ScCr(BO3)2 (space group R-3), temperature: 300, mass of: Sc, mass: 96.0 | Boltzmann equation in the hybrid HSE06, with Sc's mass set to 96 (remark: without scattering by spins) | κph,b (300 K, HSE06 BTE, modified mass for one atomic species): 18.83 W m⁻¹ K⁻¹ | c-axis lattice thermal conductivity κl at room temperature from Boltzmann transport with the HSE06 hybrid functional and a modified mass for one element: 14.72 W m⁻¹ K⁻¹
NiKO2 (space group C2/m, monoclinic), temperature: 300, mass of: K, mass: 156.0 | Boltzmann equation in the hybrid HSE06, with K's mass set to 156 (remark: without scattering by spins) | κph,b (300 K, HSE06 BTE, modified mass for one atomic species): 1.24 W m⁻¹ K⁻¹ | c-axis lattice thermal conductivity κl at room temperature from Boltzmann transport with the HSE06 hybrid functional and a modified mass for one element: 15.57 W m⁻¹ K⁻¹
VMg3O4 (space group Pm-3m, cubic), temperature: 300, mass of: V, mass: 24.3 | Boltzmann equation in the hybrid HSE06, with V's mass set to 24.3 (remark: without scattering by spins) | κph,b (300 K, HSE06 BTE, modified mass for one atomic species): 44.20 W m⁻¹ K⁻¹ | c-axis lattice thermal conductivity κl at room temperature from Boltzmann transport with the HSE06 hybrid functional and a modified mass for one element: 44.20 W m⁻¹ K⁻¹
nickel chlorate (space group P21/c, monoclinic), temperature: 300, mass of: Cl, mass: 79.9 | Boltzmann equation in the hybrid HSE06, with Cl's mass set to 79.9 (remark: without scattering by spins) | κph,b (300 K, HSE06 BTE, modified mass for one atomic species): 1.45 W m⁻¹ K⁻¹ | c-axis lattice thermal conductivity κl at room temperature from Boltzmann transport with the HSE06 hybrid functional and a modified mass for one element: 2.21 W m⁻¹ K⁻¹
Ba2CuTeO6 (space group Cmc21), temperature: 300, mass of: Te, mass: 183.8 | Boltzmann equation in the hybrid HSE06, with Te's mass set to 183.8 (remark: without scattering by spins) | κph,b (300 K, HSE06 BTE, modified mass for one atomic species): 1.50 W m⁻¹ K⁻¹ | c-axis lattice thermal conductivity κl at room temperature from Boltzmann transport with the HSE06 hybrid functional and a modified mass for one element: 1.81 W m⁻¹ K⁻¹
Cu3In2CmO6 (space group C2/m, monoclinic), temperature: 300, grain: 50, mass of: Cm, mass: 175.0 | Boltzmann equation in the hybrid HSE06, with Cm's mass set to 175 (remark: without scattering by spins) | κph,b (300 K, HSE06 BTE, modified mass for one atomic species): 7.62 W m⁻¹ K⁻¹ | c-axis lattice thermal conductivity κl at room temperature from Boltzmann transport with the HSE06 hybrid functional and a modified mass for one element: 10.36 W m⁻¹ K⁻¹ | mean LTC at room temperature and 50 nm grain size from BTE calculations with the HSE06 hybrid functional after changing one element's atomic mass: 4.27 W m⁻¹ K⁻¹
vanadium monoxide (space group Pmmn, orthorhombic), temperature: 300, mass of: V, mass: 24.3 | Boltzmann equation in the hybrid HSE06, with V's mass set to 24.3 (remark: without scattering by spins) | κph,b (300 K, HSE06 BTE, modified mass for one atomic species): 89.00 W m⁻¹ K⁻¹ | c-axis lattice thermal conductivity κl at room temperature from Boltzmann transport with the HSE06 hybrid functional and a modified mass for one element: 78.53 W m⁻¹ K⁻¹